DFT results

α-cristobalite SiO2(101) with 4.9 single silanols per nm², those unreacted O-H bonds that were held in place (2 per cell) around the step Mg-O-H* + HfCl4 → Mg-O-HfCl3* + HCl (earlier: MgCp2 binds at O-H and loses Cp as CpH, then H2O replaces the grafted group's Cp with OH, releasing CpH), 1.6 nm² cell / finite-field PBEsol (remark: not checked against measurements; other bonds also changed, which the equation doesn't show; the product may have lower forms; each bond is taken as a local mode) / total IR int. of their str. modes (after step, out-of-plane E-field) 14 km/mol